First-principles data

Q: What does GGA-PBEsol give for WMoN2 (P3m1)?
A: The DOS near EF (about ±0.2 eV) is 0.337 states/eV per atom.

Q: What does GGA-PBE give for In2PSb (C222, No. 21) (using the In2AsSb cell parameters)?
A: The DOS near EF (about ±0.2 eV) is 0.458 states/eV per atom and the average Fermi velocity is 8.517 10⁵ m/s.

Task: estimate the SCAN result for WPF (P-6m2).
Answer: DOS near EF (about ±0.2 eV) 0.852 states/eV per atom

Q: What does revTPSS give for InPd2 (P63/mmc, No. 194)?
A: The DOS near EF (about ±0.2 eV) is 0.365 states/eV per atom.

Q: What does GGA-PBE give for HfMoN2 (P-3m1, No. 164) (ε_biax = -1.5% in the (0001) plane)?
A: The DOS near EF (about ±0.2 eV) is 0.252 states/eV per atom, the average Fermi velocity is 3.908 10⁵ m/s, the E_strained − E_unstrained is 8.703 meV/atom and the average in-plane stress (tensile positive) is -8.723 GPa.

Task: estimate the GGA-PBE result for S3SeSn2 (P3m1, No. 156) (P = 1.5 GPa) (remark: doubtful).
Answer: DOS near EF (about ±0.2 eV) 0.212 states/eV per atom

Task: estimate the GGA-PBEsol result for Co2Nb3NiSi3 (P3m1, No. 156).
Answer: DOS near EF (about ±0.2 eV) 0.522 states/eV per atom

Q: What does GGA-PBEsol give for Ge2Ti (Immm, No. 71)?
A: The DOS near EF (about ±0.2 eV) is 0.548 states/eV per atom, the average Fermi velocity is 5.627 10⁵ m/s and the energy difference ΔE with respect to the Fddd phase is 153.8 meV/atom.

Q: What does GGA-PBEsol give for SrYCo4C4 (F222) (on the lattice of SrYIr4C4)?
A: The DOS near EF (about ±0.2 eV) is 0.831 states/eV per atom.

Q: What does PW91 give for F6MgPb (P4/mmm, No. 123)?
A: The DOS near EF (about ±0.2 eV) is 0.337 states/eV per atom.

Q: What does SCAN give for Fe2As (P4/nmm) (no spin)?
A: The DOS near EF (about ±0.2 eV) is 1.974 states/eV per atom.

Task: estimate the GGA-PBE result for NiAs2 (Fm-3m).
Answer: DOS near EF (about ±0.2 eV) 0.322 states/eV per atom and average Fermi velocity 5.441 10⁵ m/s

Task: estimate the LDA result for Al2Ti (I4/mmm, No. 139).
Answer: DOS near EF (about ±0.2 eV) 0.520 states/eV per atom and average Fermi velocity 4.588 10⁵ m/s

Task: estimate the r²SCAN result for HfNiSi2 (Pmn21).
Answer: DOS near EF (about ±0.2 eV) 0.271 states/eV per atom

Q: What does LDA give for Co2NiCu (I4/mmm)?
A: The DOS near EF (about ±0.2 eV) is 1.174 states/eV per atom, the average Fermi velocity is 2.673 10⁵ m/s, the spin polarisation near the Fermi level is -72.74 % and the maximum local spin moment is 1.655 Bohr magnetons.

Task: estimate the r²SCAN result for MoP (P-6m2) (-1.6% uniaxial strain along [0001]).
Answer: DOS near EF (about ±0.2 eV) 0.399 states/eV per atom, average Fermi velocity 6.071 10⁵ m/s, E_strained − E_unstrained 4.979 meV/atom and uniaxial normal stress (compression negative) -6.836 GPa

Task: estimate the GGA-PBEsol result for layered perovskite O4RuSr2 (I4/mmm, No. 139) (ε_biax = -1.5% in the (001) plane).
Answer: DOS near EF (about ±0.2 eV) 0.418 states/eV per atom, E_strained − E_unstrained 7.327 meV/atom and average in-plane stress (tensile positive) -6.115 GPa

Q: What does r²SCAN+rVV10+SOC give for BC3Mo6 (Amm2, No. 38)?
A: The DOS near EF (about ±0.2 eV) is 0.537 states/eV per atom.

Task: estimate the GGA-PBE result for I2Sc (Fm-3m, No. 225).
Answer: DOS near EF (about ±0.2 eV) 1.964 states/eV per atom and average Fermi velocity 1.340 10⁵ m/s

Task: estimate the PBE+D3(BJ) result for Li2CaSiO4 (P-3m1).
Answer: DOS near EF (about ±0.2 eV) 0.109 states/eV per atom

Task: estimate the r²SCAN+SOC result for AgAl (P213, No. 198).
Answer: DOS near EF (about ±0.2 eV) 0.234 states/eV per atom

Q: What does LDA give for SeTi (P63/mmc, No. 194)?
A: The DOS near EF (about ±0.2 eV) is 0.582 states/eV per atom.

Q: What does TPSS give for MoPdSi3W (Amm2, No. 38)?
A: The DOS near EF (about ±0.2 eV) is 0.740 states/eV per atom.

Q: What does GGA-PBEsol give for CSi3 (P3m1, No. 156)?
A: The DOS near EF (about ±0.2 eV) is 0.240 states/eV per atom and the average Fermi velocity is 5.689 10⁵ m/s.